Calculated properties

| Crystal | Case | Method | Remark | ¹⁷O quadrupole coupling constant (C_Q) [MHz] |
|---|---|---|---|---|
| InGaZnO4 in the amorphous state | O atom (bonded to 1 In, 1 Ga and 1 Zn; 3.40 Å from the defect) at an O vacancy holding one H (charge -1; as H on metal; the missing O was bonded to 3 In and 1 Zn; nearest metals Zn at 1.5 Å, Zn at 1.7 Å, Zn at 1.8 Å, Zn at 2.4 Å and Zn at 3.2 Å) | HSE06 on r2SCAN geometries | such values missed their lab check; a learned potential made the glass; metals trap two of the electrons, and in HSE06 such forms are almost never as stable as charge +1; includes a lasting rearrangement of the glass | 4.77 |